{"formula": "Fe1 Mn1 Ni6", "sg": "No. 123", "case": "(001) in-plane biaxial strain of +1.6%", "xc": "DFT (LDA)", "electronic DOS in a window of about ±0.4 eV centered on the Fermi energy [states/eV per atom]": 1.051, "degree of spin polarisation around EF [%]": -10.32, "maximum local spin moment [Bohr magnetons]": 2.852, "total energy per atom referenced to zero strain [meV/atom]": 4.426, "average in-plane stress (tensile positive) [GPa]": 4.205}
{"formula": "W2Sn3S5Se5", "sg": "P3m1", "xc": "rev-vdW-DF2", "electronic DOS in a window of about ±0.4 eV centered on the Fermi energy [states/eV per atom]": 0.310}
{"formula": "Al1 Ga5 N5 P1", "sg": "No. 156", "case": "(0001) in-plane biaxial strain of +4.5%", "xc": "DFT (PBE)", "electronic DOS in a window of about ±0.4 eV centered on the Fermi energy [states/eV per atom]": 0.040, "total energy per atom referenced to zero strain [meV/atom]": 46.72, "average in-plane stress (tensile positive) [GPa]": 11.89}
{"formula": "Au2 In6 Sn1", "sg": "No. 164", "case": "(0001) in-plane biaxial strain of +1.2%", "xc": "DFT (PBEsol)", "remark": "doubtful", "electronic DOS in a window of about ±0.4 eV centered on the Fermi energy [states/eV per atom]": 0.336, "total energy per atom referenced to zero strain [meV/atom]": 2.242}
{"formula": "Fe3 Ge1 Mn6 Si2", "sg": "No. 164", "xc": "DFT (PBEsol)", "electronic DOS in a window of about ±0.4 eV centered on the Fermi energy [states/eV per atom]": 0.993, "degree of spin polarisation around EF [%]": 12.25, "maximum local spin moment [Bohr magnetons]": 2.056}
{"formula": "Al2 As3 Ga1", "sg": "No. 63", "case": "8 GPa", "xc": "DFT (PBEsol)", "electronic DOS in a window of about ±0.4 eV centered on the Fermi energy [states/eV per atom]": 0.384}
{"formula": "Cd5 Cu2", "sg": "No. 194", "case": "+1.5% uniaxial strain parallel to [0001]", "xc": "DFT (r2SCAN)", "electronic DOS in a window of about ±0.4 eV centered on the Fermi energy [states/eV per atom]": 0.247}
{"formula": "Mo7 N8 W1", "sg": "No. 8", "xc": "revPBE", "electronic DOS in a window of about ±0.4 eV centered on the Fermi energy [states/eV per atom]": 0.405}
{"formula": "Hf2 Nb1 O8 Zr1", "sg": "No. 21", "xc": "DFT (PBE)", "remark": "doubtful", "electronic DOS in a window of about ±0.4 eV centered on the Fermi energy [states/eV per atom]": 0.322}
{"formula": "Co4 Hf4 Si7", "sg": "No. 139", "case": "ε = +2% along [001], all other strain components zero", "xc": "DFT (PBEsol)", "electronic DOS in a window of about ±0.4 eV centered on the Fermi energy [states/eV per atom]": 0.473, "stress along the uniaxial loading direction (positive for tension) [GPa]": 7.155}
{"formula": "Al10 Mo1 Nb1", "sg": "No. 148", "case": "-3% uniaxial strain parallel to [0001]", "xc": "DFT (PBEsol)", "electronic DOS in a window of about ±0.4 eV centered on the Fermi energy [states/eV per atom]": 0.204, "total energy per atom referenced to zero strain [meV/atom]": 11.43, "stress along the uniaxial loading direction (positive for tension) [GPa]": -7.858}
{"formula": "Ge1 Si5 W10", "sg": "No. 42", "case": "+3.6% uniaxial strain parallel to [010]", "xc": "DFT (PBEsol)", "electronic DOS in a window of about ±0.4 eV centered on the Fermi energy [states/eV per atom]": 0.562, "total energy per atom referenced to zero strain [meV/atom]": 20.41, "stress along the uniaxial loading direction (positive for tension) [GPa]": 12.32}
{"formula": "Nb1 O8 Ti1 V2", "sg": "No. 6", "case": "(010) in-plane biaxial strain of -2%", "xc": "DFT (PBEsol)", "electronic DOS in a window of about ±0.4 eV centered on the Fermi energy [states/eV per atom]": 0.371, "degree of spin polarisation around EF [%]": 68.46, "maximum local spin moment [Bohr magnetons]": 1.131, "total energy per atom referenced to zero strain [meV/atom]": 9.660, "average in-plane stress (tensile positive) [GPa]": -4.445}
{"formula": "Mo2 Re1 S8 Ti1", "sg": "No. 44", "case": "ε = +1% along [100], all other strain components zero", "xc": "rSCAN", "electronic DOS in a window of about ±0.4 eV centered on the Fermi energy [states/eV per atom]": 0.165}
{"formula": "C1 Hf1 N1 Zr1", "sg": "No. 8", "xc": "vdW-DF-cx", "electronic DOS in a window of about ±0.4 eV centered on the Fermi energy [states/eV per atom]": 0.229}
{"formula": "Al1 Au1 B7 Ru3", "sg": "No. 6", "case": "(001) in-plane biaxial strain of -1%", "xc": "WC", "electronic DOS in a window of about ±0.4 eV centered on the Fermi energy [states/eV per atom]": 0.262}